[CHGNet 0.3.0 (machine-learned potential)] Ba2CuAu in P63/mmc, +1.5% uniaxial strain along [1-100], other dimensions held: energy relative to the unstrained cell = 0.757 meV/atom, uniaxial stress, positive in tension = 0.402 GPa
[PBEsol] SrCaZn2Cl8 in I-4, +1.8% shear strain between [001] and [110]: energy relative to the unstrained cell = 0.311 meV/atom, shear stress = 0.234 GPa
[PBEsol] Cd3Zn3S2Se4 in P3m1, +1.6% uniaxial strain along [1-100], other dimensions held: energy relative to the unstrained cell = 1.607 meV/atom, uniaxial stress, positive in tension = 1.329 GPa
[GFN1-xTB (tight binding)] GeSi5 in I-4m2, #119, uniaxial ε_[001] = -2.4%, ε⊥ = 0: energy relative to the unstrained cell = 5.155 meV/atom, uniaxial stress, positive in tension = -3.127 GPa